First-principles data

Cd₂SO in P4/mmm, No. 123, (110)-plane biaxial strain: +0.5%; DFT (PBE) (remark: doubtful: the gap is so narrow that the bands may be crossed or inverted); calculated lowest direct bandgap: 0.806 eV
beta-FeB in Pnma, -1% biaxial strain in the (001) plane; DFT (PBE); net magnetization: 0.59 μ_B/atom [expt.: unstrained FeB (FeB type, Pnma): saturation moment per atom 0.56 μB (bulk magnetic measurements)]
Hf3SnO8 in Pmm2, -2% uniaxial strain along [100]; DFT (PBE); E_strain: 2.800 meV/atom; longitudinal stress in uniaxial tension (+) or compression (−): -3.813 GPa
ordered NbS₀.₅Se₁.₅, free-standing 2D crystal; DFT (PBE) (remark: doubtful); E_vac − EF: 5.72 eV